DFT results

* Ti(C₆H₆)₂ adsorbate on γ-phase TiAl(110) with Al termination: rev-vdW-DF2 length of the longest Ti-C bond within the adsorbed species 2.28 Å, longest C-C bond length in the adsorbate 1.43 Å
* Ti(C₆H₆)₂(ads) on Al₃Ti(110) with Al termination: rev-vdW-DF2 length of the longest Ti-C bond within the adsorbed species 2.31 Å, longest C-C bond length in the adsorbate 1.43 Å
* Ti(CH3)2(NH3)Cp2 adsorbed on N/Ti-terminated TiN(100): rev-vdW-DF2 length of the longest Ti-C bond within the adsorbed species 2.48 Å, longest C-C bond length in the adsorbate 1.44 Å, Ti–N bond distance in the adsorbate 2.25 Å
* TiCpCl3 adsorbed on Si-terminated C54-TiSi2(111) precovered with 7.3 CH3 per nm², 1.36 nm² cell: rev-vdW-DF2 (remark: the surface itself rearranges; the layer rearranges into a lower form than its reference; may include a further rebuilding of the surface) length of the longest Ti-C bond within the adsorbed species 2.39 Å, longest C-C bond length in the adsorbate 1.42 Å, length of the longest Ti-Cl bond within the adsorbed species 2.26 Å